According to DFT-r2SCAN, the (100) surface of Y4SiAs2Se in I-4m2 (5.7 Å film) has a surface energy per unit area of 0.73 J m⁻².

At the DFT-HSE06 level, the (110) surface of TaPd2Cu in P4/mmm (8.0 Å film) (remark: doubtful: it includes the strain energy of another functional's geometry) shows a surface energy per unit area of 1.92 J m⁻².

At the DFT-HSE06 level, the (101) surface of Y5CuGa4 in P4/mmm (13.7 Å film) (remark: doubtful: it includes the strain energy of another functional's geometry) shows a surface energy per unit area of 1.34 J m⁻².

According to PET-MAD-S 1.6 (machine-learned potential), orthorhombic Ag3InSn2(010) in Cmcm (8.5 Å thick film) has a surface energy per unit area of 0.71 J m⁻².

According to DFT-PBEsol, tetragonal ZrTiNbN3(110) in I4mm (6.6 Å thick film) has a surface energy per unit area of 1.47 J m⁻².

At the DFT-r2SCAN level, the (010) surface of ScPb2BiO6 in P21/c (11.7 Å film) shows a surface energy per unit area of 0.96 J m⁻².

According to DFT-r2SCAN, tetragonal RhCu4Al5(101) in P4/m (10.9 Å thick film) has a surface energy per unit area of 1.63 J m⁻².

At the MACE-MPA-0 (machine-learned potential) level, melilite-type Ba2CuGe2O7(100) (8.5 Å thick film) shows a surface energy per unit area of 1.27 J m⁻².

At the DFT-r2SCAN level, tetragonal Hf3TaRh2(110) in P4/mmm (9.2 Å thick film) shows a surface energy per unit area of 1.96 J m⁻².

According to DFT-HSE06, the (100) surface of Sc5GeS4 in I4/m (8.2 Å film) (remark: doubtful: it includes the strain energy of another functional's geometry) has a surface energy per unit area of 0.92 J m⁻².

According to MACE-MPA-0 (machine-learned potential), monoclinic Zr2VN2(001) in C2/m (11.0 Å thick film) has a surface energy per unit area of 1.85 J m⁻².

According to r2SCAN+D3(BJ)-ATM, the (110) surface of Sr2MgZn in Fm-3m (8.4 Å film) has a surface energy per unit area of 0.61 J m⁻².

According to DFT-r2SCAN, monoclinic FePdSb4(010) in P21/c (12.7 Å thick film) (remark: doubtful: the cells may differ in a second way, such as a distortion that only some of them made, so their differences needn't come from the stated change) has a surface energy per unit area of 0.62 J m⁻².

According to HISS, monoclinic CoCu2Al4(010) in Cm (5.5 Å thick film) (remark: doubtful: it includes the strain energy of another functional's geometry) has a surface energy per unit area of 1.18 J m⁻².

According to DFT-HSE06, orthorhombic ScPdP(001) in Pnma (14.9 Å thick film) (remark: doubtful: it includes the strain energy of another functional's geometry) has a surface energy per unit area of 1.89 J m⁻².

At the GAM level, monoclinic BeTlBr3(001) in C2/m (10.8 Å thick film) (remark: doubtful: it includes the strain energy of another functional's geometry) shows a surface energy per unit area of 0.05 J m⁻².

According to DFT-HSE06, the (110) surface of PtGaGe in F-43m (8.4 Å film) (remark: doubtful: it includes the strain energy of another functional's geometry) has a surface energy per unit area of 1.12 J m⁻².

According to DFT-r2SCAN, orthorhombic LaIrIn2(010) in Cmcm (10.2 Å thick film) has a surface energy per unit area of 0.91 J m⁻².

According to DFT-r2SCAN, trigonal Cs2SnCl6(10-10) in P-3m1 (12.5 Å thick film) has a surface energy per unit area of 0.13 J m⁻².

According to DFT-HSE06, cubic Fr2NaAsBr6(110) in Fm-3m (7.8 Å thick film) has a surface energy per unit area of 0.09 J m⁻².

According to DFT-r2SCAN, monoclinic CsPdBr3(110) in C2/c (6.3 Å thick film) has a surface energy per unit area of 0.12 J m⁻².

According to HSE12, monoclinic Y6C2PS3(010) in C2/m (11.3 Å thick film) (remark: doubtful: it includes the strain energy of another functional's geometry) has a surface energy per unit area of 1.93 J m⁻².

At the DFT-PBEsol level, orthorhombic ordered Ba0.5Sr0.5Ge(010) in Pmc21 (18.8 Å thick film) shows a surface energy per unit area of 0.73 J m⁻².

At the r2SCAN+SOC level, hexagonal Mg3Y3CuZn2(10-10) in P-62m (6.4 Å thick film) (remark: doubtful: it includes the strain energy of another functional's geometry) shows a surface energy per unit area of 1.29 J m⁻².